Within DD-PBE0 on HSE06 geometries, Be on Ga's site next to Ca on Ga's site in wurtzite GaN [P63mc] (charge -1, spin 1/2, about C1 symmetry, nucleus: Ga with 4 N at 1.92 to 1.96 Å, 1.96 Å from the atom with the most spin) is found to have a local spin population from Voronoi analysis of -0.006 electrons.

Within binary-encounter-Bethe (BEB) theory on G0W0 levels//ωB97X-D3(BJ), gaseous SeH(NMe2) (name: (dimethylamido)hydridoselenium) (remark: not checked against measurements) is found to have a total electron ionization cross section at 10 eV of 0.325 Å², a total electron ionization cross section at 12 eV of 1.08 Å², a total electron ionization cross section at 15 eV of 2.55 Å², a total electron ionization cross section at 20 eV of 5.51 Å², a total electron ionization cross section at 30 eV of 9.67 Å² and a total electron ionization cross section at 50 eV of 12.8 Å².

An O atom (bonded to 3 Ga; 3.09 Å from the defect) (the lower in coupling of 2 such) at interstitial H (charge -1; as a hydroxyl; nearest metals Ga at 2.4 Å, Ga at 2.5 Å, Ga at 2.7 Å, Ga at 2.9 Å and Ga at 3.2 Å) in amorphous Ga2O3 was studied in LAK on r2SCAN geometries (remark: such values missed their lab check; a learned potential made the glass; metals trap two of the electrons; includes a lasting rearrangement of the glass), where its ¹⁷O quadrupolar coupling constant C_Q equals 5.11 MHz.

RuI(H₂O)₅⁺ (aq) (octahedrally coordinated, singlet spin state) was studied in B3LYP-D4/C-PCM with no outer waters, where its bond distance d(O–H) for the H with the most positive atomic charge equals 0.972 Å, its vibrational ZPE equals 332.5 kJ/mol and its number of atoms coordinated to Ru equals 6.

Within LAK on r2SCAN geometries, an O atom (bonded to 4 In; 2.88 Å from the defect) at an O vacancy holding two H (charge 0; as two H on metals; the missing O was bonded to 4 In; nearest metals In at 2.1 Å, In at 2.2 Å, In at 2.3 Å, In at 2.4 Å and Ga at 3.2 Å) in amorphous 4:1:1 indium-gallium-zinc oxide (remark: such values missed their lab check; a learned potential made the glass) is found to have a ¹⁷O quadrupolar coupling constant C_Q of -2.25 MHz.

the complexation of aqueous [Pt(OH)₄(H₂O)₂] by C₃H₄N₂ to form [Pt(C₃H₄N₂)(OH)₄(H₂O)] with loss of H₂O (ligand, in any protonation state: pyrazole) was studied in ωB97M-V/C-PCM//B3LYP-D4 with no outer waters (remark: not checked against measurements, and ωB97M-V/SMD's mean absolute error on binding constants is 9.3 log units), where its log K value for the reaction at 25 °C equals 10.9.

Within LAK on r2SCAN geometries, an O atom (bonded to 4 In at 2.13 to 2.45 Å) in amorphous 10:1:1 indium-gallium-zinc oxide (undefected host, quenched structure no. 6) (remark: such values missed their lab check; a learned potential made the glass) is found to have a ¹⁷O quadrupolar coupling constant C_Q of 2.21 MHz.

Within HSE06 ΔSCF, a Si atom (bonded to 2 O at 1.63 Å, 1 N at 1.71 Å and 1 S at 2.10 Å; bonded to the added S; 2.7 Å into the amorphous Si4O5N2 from the interface) at an N dangling bond (backed by two Si) with S in place of the N (charge 0; 4.0 Å into the amorphous Si4O5N2 from the interface) in a stack of Si₄O₅N₂/Si(001) stack (remark: atoms' shifts narrowly missed their lab check; one small model of the interface; the frozen core made Si's shifts 12% too large in test molecules; includes this model's interface dipole) is found to have a ΔBE(Si 2p) vs. the interior mean of defect-free Si of 3.02 eV.